First-principles data

According to QSGW with the vertex, LaGa3O6 [C2/c] has a quasiparticle band gap from QSGW including vertex corrections of 6.42 eV and a lowest direct QP bandgap (QSGW incl. vertex correction) of 6.55 eV.

At the QSGW with the vertex level, HfGe2O6 [P42/mnm] shows a quasiparticle band gap from QSGW including vertex corrections of 5.91 eV and a lowest direct QP bandgap (QSGW incl. vertex correction) of 5.91 eV.

According to QSGW with the vertex, beta-MgH2 [Pa-3, No. 205] has a quasiparticle band gap from QSGW including vertex corrections of 5.01 eV and a lowest direct QP bandgap (QSGW incl. vertex correction) of 5.67 eV.

According to QSGW with the vertex, CdGe2Se [Pmn21, No. 31] has a quasiparticle band gap from QSGW including vertex corrections of 0.88 eV and a lowest direct QP bandgap (QSGW incl. vertex correction) of 0.88 eV.